DFT results

compound, space group, system, theory, work function [eV], experiment
cubic Sc2OsZn(110), Fm-3m, -, r²SCAN+rVV10, 3.92, -
orthorhombic La5P4Se(010), Immm, -, r²SCAN+rVV10, 3.03, -
trigonal Ba3Pd2Tl(10-10), P-3m1, -, r2SCAN meta-GGA, 2.43, -
tetragonal Rh2BeH2(001), I4/mmm, -, DFT (PBE), 5.62, -
Pt3Cd, Pm-3m, (111) surface, DFT (PBE), 5.00, -
cubic PtCu(110), Pm-3m, -, r2SCAN meta-GGA, 5.30, -
tetragonal Ba2NbMo3P4(001), P42/mcm, -, DFT (PBE), 1.52, -
trigonal KPa2As3(0001), P-3m1, -, DFT (PBE), 1.24, -
tetragonal Th2Sn(101), I4/mcm, -, DFT (PBE), 3.19, -
PtAg2, P-3m1, (01-12) surface, r2SCAN meta-GGA, 4.53, -
ZrSi2-type hafnium disilicide(130), -, -, DFT (PBE), 4.23, HfSi2 (Cmcm): work function 4.51 eV (298 K)
cubic AcIn(110), Pm-3m, -, r²SCAN+rVV10, 3.19, -
orthorhombic PaSi(001), Cmcm, -, r2SCAN meta-GGA, 3.20, -
cubic PaRu3(111), Pm-3m, -, DFT (PBE), 4.04, -
hexagonal La3Mg3Ni2Au(10-10), P-62m, spin-restricted, r2SCAN meta-GGA, 2.49, -
orthorhombic TaPt(111), Cmcm, -, DFT (PBE), 4.59, -